Calculated properties

Compound	Symmetry	Method	Result
Rh$_5$YSb$_2$	Immm, #71	r2SCAN	number of electrons in occupied 4d states per Y atom 1.9; DOS-weighted average of E − E$_F$ over occupied Y 4d states -2.29 eV; number of electrons in occupied 4d states per Rh atom 8.4; DOS-weighted average of E − E$_F$ over occupied Rh 4d states -2.42 eV; number of electrons in occupied 5s states per Sb atom 1.5; DOS-weighted average of E − E$_F$ over occupied Sb 5s states -10.62 eV
Al$_5$Fe$_6$	C2/m, #12	r2SCAN	number of electrons in occupied 3d states per Fe atom 6.8; DOS-weighted average of E − E$_F$ over occupied Fe 3d states -2.68 eV; number of electrons in occupied 3p states per Al atom 2.4; DOS-weighted average of E − E$_F$ over occupied Al 3p states -3.83 eV
Al$_3$Ru$_2$NiU$_3$	P-62m, #189	r2SCAN	number of electrons in occupied 6d states per U atom 2.9; DOS-weighted average of E − E$_F$ over occupied U 6d states -2.74 eV; number of electrons in occupied 5f states per U atom 2.8; DOS-weighted average of E − E$_F$ over occupied U 5f states -0.93 eV; number of electrons in occupied 3d states per Ni atom 8.8; DOS-weighted average of E − E$_F$ over occupied Ni 3d states -2.36 eV
Rb$_2$CsOCl	Amm2, #38	r²SCAN+rVV10	number of electrons in occupied 5p states per Cs atom 5.9; barycentre of the filled part of the Cs 5p band referenced to the valence band edge E$_v$ -9.35 eV; number of electrons in occupied 4p states per Rb atom 6.0; barycentre of the filled part of the Rb 4p band referenced to the valence band edge E$_v$ -11.89 eV; number of electrons in occupied 2p states per O atom 5.4; barycentre of the filled part of the O 2p band referenced to the valence band edge E$_v$ -0.69 eV
BaRh	Pnma	r2SCAN	number of electrons in occupied 5p states per Ba atom 6.0; DOS-weighted average of E − E$_F$ over occupied Ba 5p states -13.91 eV; number of electrons in occupied 4d states per Rh atom 8.6; DOS-weighted average of E − E$_F$ over occupied Rh 4d states -2.19 eV
Co$_2$Hf$_7$As$_2$	Imm2, #44	r2SCAN	number of electrons in occupied 4p states per As atom 3.8; DOS-weighted average of E − E$_F$ over occupied As 4p states -3.87 eV
Ba2Au2BiAs	P-6m2	r²SCAN+rVV10	number of electrons in occupied 6p states per Bi atom 4.3; DOS-weighted average of E − E$_F$ over occupied Bi 6p states -2.64 eV; number of electrons in occupied 4s states per As atom 1.8; DOS-weighted average of E − E$_F$ over occupied As 4s states -11.09 eV; number of electrons in occupied 4p states per As atom 4.4; DOS-weighted average of E − E$_F$ over occupied As 4p states -2.87 eV
Sn$_2$Am$_2$O$_7$	Fd-3m, #227	r2SCAN	number of electrons in occupied 6d states per Am atom 1.1; barycentre of the filled part of the Am 6d band referenced to the valence band edge E$_v$ -4.69 eV; number of electrons in occupied 5f states per Am atom 6.2; barycentre of the filled part of the Am 5f band referenced to the valence band edge E$_v$ -0.89 eV; number of electrons in occupied 5s states per Sn atom 0.6; barycentre of the filled part of the Sn 5s band referenced to the valence band edge E$_v$ -8.11 eV
In$_2$AuNi	P-3m1, #164	r2SCAN	number of electrons in occupied 3d states per Ni atom 8.9; DOS-weighted average of E − E$_F$ over occupied Ni 3d states -1.67 eV; number of electrons in occupied 5d states per Au atom 9.6; DOS-weighted average of E − E$_F$ over occupied Au 5d states -5.01 eV; number of electrons in occupied 5s states per In atom 1.3; DOS-weighted average of E − E$_F$ over occupied In 5s states -5.44 eV
AuFeZr$_3$	Fmmm, #69	r2SCAN	number of electrons in occupied 4d states per Zr atom 3.1; DOS-weighted average of E − E$_F$ over occupied Zr 4d states -1.82 eV; number of electrons in occupied 3d states per Fe atom 6.9; DOS-weighted average of E − E$_F$ over occupied Fe 3d states -1.94 eV; number of electrons in occupied 5d states per Au atom 9.5; DOS-weighted average of E − E$_F$ over occupied Au 5d states -5.19 eV
Mo2Ga3Al4	C2/m	r2SCAN	number of electrons in occupied 3p states per Al atom 2.0; DOS-weighted average of E − E$_F$ over occupied Al 3p states -4.50 eV
Sc$_3$SeBr$_4$Cl$_3$	P3m1, #156	r²SCAN+rVV10	number of electrons in occupied 3d states per Sc atom 1.6; number of electrons in occupied 4p states per Se atom 4.6; barycentre of the filled part of the Se 4p band referenced to the valence band edge E$_v$ -0.67 eV; number of electrons in occupied 4p states per Br atom 5.4; barycentre of the filled part of the Br 4p band referenced to the valence band edge E$_v$ -1.79 eV; number of electrons in occupied 3p states per Cl atom 5.4
C$_{14}$H$_{18}$Cl$_2$CrN$_2$	P-1, #2	r²SCAN+rVV10	number of electrons in occupied 2p states per N atom 3.6; barycentre of the filled part of the N 2p band referenced to the valence band edge E$_v$ -5.62 eV; number of electrons in occupied 1s states per H atom 0.7; barycentre of the filled part of the H 1s band referenced to the valence band edge E$_v$ -6.11 eV; number of electrons in occupied 3d states per Cr atom 4.5; barycentre of the filled part of the Cr 3d band referenced to the valence band edge E$_v$ -0.88 eV
Pd$_3$YLa	Cmcm, #63	r2SCAN	number of electrons in occupied 5d states per La atom 1.9; DOS-weighted average of E − E$_F$ over occupied La 5d states -2.51 eV; number of electrons in occupied 4f states per La atom 0.2; DOS-weighted average of E − E$_F$ over occupied La 4f states -2.28 eV; number of electrons in occupied 4d states per Y atom 1.8; DOS-weighted average of E − E$_F$ over occupied Y 4d states -2.40 eV
Ga$_2$Ni$_3$Yb	P6/mmm, #191	r2SCAN	number of electrons in occupied 5d states per Yb atom 2.0; DOS-weighted average of E − E$_F$ over occupied Yb 5d states -3.79 eV; number of electrons in occupied 4f states per Yb atom 13.7; DOS-weighted average of E − E$_F$ over occupied Yb 4f states -0.47 eV; number of electrons in occupied 3d states per Ni atom 8.9; DOS-weighted average of E − E$_F$ over occupied Ni 3d states -2.03 eV
BaAuSn2	C2/c	r2SCAN	number of electrons in occupied 5p states per Ba atom 6.0; DOS-weighted average of E − E$_F$ over occupied Ba 5p states -13.85 eV; number of electrons in occupied 5d states per Au atom 9.7; DOS-weighted average of E − E$_F$ over occupied Au 5d states -4.75 eV; number of electrons in occupied 5s states per Sn atom 1.6; DOS-weighted average of E − E$_F$ over occupied Sn 5s states -7.19 eV
GaZnAg$_3$Mg	P2$_1$/m, #11	r2SCAN	number of electrons in occupied 4p states per Ga atom 2.7; DOS-weighted average of E − E$_F$ over occupied Ga 4p states -3.72 eV
CuAl$_2$Se$_4$O$_{12}$	P2$_1$/c, #14	r²SCAN+U+rVV10	number of electrons in occupied 3d states per Cu atom 9.2; barycentre of the filled part of the Cu 3d band referenced to the valence band edge E$_v$ -3.12 eV; number of electrons in occupied 3p states per Al atom 0.7; barycentre of the filled part of the Al 3p band referenced to the valence band edge E$_v$ -4.90 eV; number of electrons in occupied 4p states per Se atom 2.1; barycentre of the filled part of the Se 4p band referenced to the valence band edge E$_v$ -4.99 eV
Nd$_2$BC	C2/m, #12	r²SCAN+rVV10	number of electrons in occupied 5d states per Nd atom 2.0; DOS-weighted average of E − E$_F$ over occupied Nd 5d states -2.00 eV; number of electrons in occupied 2p states per B atom 2.4; number of electrons in occupied 2p states per C atom 3.2; DOS-weighted average of E − E$_F$ over occupied C 2p states -3.16 eV
IrRu$_3$Y$_2$Ge$_4$	P-4m2, #115	r2SCAN	number of electrons in occupied 4d states per Y atom 1.9; DOS-weighted average of E − E$_F$ over occupied Y 4d states -2.71 eV; number of electrons in occupied 4d states per Ru atom 7.5; DOS-weighted average of E − E$_F$ over occupied Ru 4d states -2.32 eV; number of electrons in occupied 5d states per Ir atom 8.1; DOS-weighted average of E − E$_F$ over occupied Ir 5d states -3.23 eV
GaV	P4/mmm, #123	r2SCAN	number of electrons in occupied 3d states per V atom 3.9; DOS-weighted average of E − E$_F$ over occupied V 3d states -2.05 eV; number of electrons in occupied 4s states per Ga atom 1.1; DOS-weighted average of E − E$_F$ over occupied Ga 4s states -7.62 eV; number of electrons in occupied 4p states per Ga atom 2.4; DOS-weighted average of E − E$_F$ over occupied Ga 4p states -4.00 eV
RaNa$_4$Br$_6$	Cmcm, #63	r²SCAN+rVV10	number of electrons in occupied 4p states per Br atom 5.8; barycentre of the filled part of the Br 4p band referenced to the valence band edge E$_v$ -0.96 eV
GaAg$_4$Mg$_3$	Immm, #71	r2SCAN	number of electrons in occupied 4d states per Ag atom 9.9; DOS-weighted average of E − E$_F$ over occupied Ag 4d states -5.23 eV; number of electrons in occupied 4s states per Ga atom 1.7; DOS-weighted average of E − E$_F$ over occupied Ga 4s states -6.22 eV; number of electrons in occupied 4p states per Ga atom 3.3; DOS-weighted average of E − E$_F$ over occupied Ga 4p states -2.74 eV
Cr$_2$FePbF$_8$	P-1, #2	r²SCAN+U	number of electrons in occupied 3d states per Cr atom 4.3; barycentre of the filled part of the Cr 3d band referenced to the valence band edge E$_v$ -1.27 eV; number of electrons in occupied 2p states per F atom 5.7; barycentre of the filled part of the F 2p band referenced to the valence band edge E$_v$ -5.47 eV